Within DFT (r2SCAN), triclinic Mg$_4$BeSi$_5$F$_{30}$ (P-1) is found to have a ΔE$_f$ of -3.54 eV per atom.
tetragonal La$_2$PtGe$_2$ (I4$_1$/amd) was studied in DFT (r2SCAN), where its atomic volume equals 24.9 Å3/atom.
orthorhombic Fe$_2$Co$_2$B (Cmcm) was studied in DFT (r2SCAN), where its D$_{calc}$ equals 7.86 g/cm^3, its E$_{hull}$ (compound itself excluded from the hull) equals 117 meV atom⁻¹, its cohesive energy E$_c$ equals 5.12 eV per atom and its density of states at the Fermi level equals 0.58 per eV per atom.
cubic Mg$_2$CrAu (Fm-3m) was studied in DFT (r2SCAN), where its ΔE$_f$ equals -0.21 eV per atom.